Simulation summary

DFT-PBEsol gives a nanosheet of Mo1 Re1 Se4 (+0.5% uniaxial strain along the shortest lattice vector) an E_vac − E_F of 4.33 eV.